Computed values

α-cristobalite SiO₂(101) slab terminated by single silanols at a coverage of 4.9 nm⁻², bis(ethylcyclopentadienyl)ruthenium adsorbed on a full inhibitor layer of (dimethylamino)trimethylsilane (bound by SiMe3(NMe2) + H* → SiC3H9* + C2H7N; 2.5 per nm²), less one molecule per cell,, 1.63 nm² cell by transition-state theory on optB88-vdW//r2SCAN+rVV10 (remark: not checked against measurements; with estimated vibrations) → E_a(molecular desorption, 250 °C) in the Arrhenius rate law 1.00 eV, log10 of the rate coefficient for molecular desorption in s⁻¹ at 150 °C 6.3, log10 of the rate coefficient for molecular desorption in s⁻¹ at 250 °C 8.6, log10 of the rate coefficient for molecular desorption in s⁻¹ at 350 °C 10.1